Simulation summary

According to r2SCAN meta-GGA, hexagonal ZnO (P63mc) with V substituting for 2.78% of the Zn atoms (1.2×10²¹ cm⁻³) (periodically repeated neutral dopants, lattice constants fixed at the undoped r2SCAN values, no SOC) (remark: not checked against measurements) has a mean energy of the second-lowest majority-spin V d level in the conduction band above the valence band edge of 3.68 eV, a second-lowest majority-spin V d conduction-band level bottom above the VBM of 3.28 eV, a highest energy of the second majority-spin V d-like level from the bottom in the conduction band above the top of the valence band of 3.96 eV, an occupied fraction of the second-lowest majority-spin V d-like level in the CB of 0.0 % and a fraction of the second-lowest majority-spin V d conduction-band state localized on V of 63 %.